Computed values

r2SCAN+rVV10 run on Sb_3 cluster on an h-BN monolayer, most stable flat-lying geometry finished: shortest Sb-Sb internuclear distance in the cluster = 2.70 angstrom, d_min to surface N = 3.49 angstrom, sum of the Bader charges of the cluster atoms = 0.04 e, m_s of the cluster (Hirshfeld, net) = 0.9 μB, adhesion energy relative to the free cluster frozen in its supported geometry (positive = bound) = 0.48 eV
r2SCAN+rVV10 run on Sb_5 cluster on α-cristobalite SiO2(101) with 4.9 single silanols per nm², most stable flat-lying geometry (remark: the flat form isn't level) finished: shortest Sb-Sb internuclear distance in the cluster = 2.67 angstrom, d_min to surface H = 3.15 angstrom, sum of the Bader charges of the cluster atoms = 0.13 e, m_s of the cluster (Hirshfeld, net) = 1.1 μB, adhesion energy relative to the free cluster frozen in its supported geometry (positive = bound) = 0.77 eV
r2SCAN+rVV10 run on a 2-atom Sb cluster on bare TiN(100), lowest flat-lying form finished: shortest Sb-Sb internuclear distance in the cluster = 2.69 angstrom, d_min to surface N = 2.91 angstrom, sum of the Bader charges of the cluster atoms = -0.75 e, m_s of the cluster (Hirshfeld, net) = 0.0 μB, adhesion energy relative to the free cluster frozen in its supported geometry (positive = bound) = 2.50 eV
r2SCAN+rVV10 run on a 5-atom Sb cluster on Ta(110), lowest flat-lying form finished: shortest Sb-Sb internuclear distance in the cluster = 3.07 angstrom, d_min to surface Ta = 2.77 angstrom, sum of the Bader charges of the cluster atoms = -2.52 e, m_s of the cluster (Hirshfeld, net) = 0.0 μB, adhesion energy relative to the free cluster frozen in its supported geometry (positive = bound) = 18.08 eV
r2SCAN+rVV10 run on a 4-atom Sb cluster on Ru(0001), lowest heaped or upright form finished: shortest Sb-Sb internuclear distance in the cluster = 2.89 angstrom, d_min to surface Ru = 2.56 angstrom, sum of the Bader charges of the cluster atoms = 0.57 e, m_s of the cluster (Hirshfeld, net) = 0.0 μB, adhesion energy relative to the free cluster frozen in its supported geometry (positive = bound) = 7.88 eV